Simulation summary

[PET-OMat-S (machine-learned potential)] Ca2WTiO6 (C2/m) (remark: without LO-TO splitting): highest phonon wavenumber at q = 0 (without LO–TO splitting) = 774 1/cm
[PBEsol] CuGeTm (P6_3mc, hexagonal), [11-20] axis strained uniaxially by +1.2%: degree of spin polarisation around E_F = -85.27 %, largest atomic spin magnetic moment = 1.458 μ_B, axial stress under uniaxial loading (tensile positive) = 1.540 GPa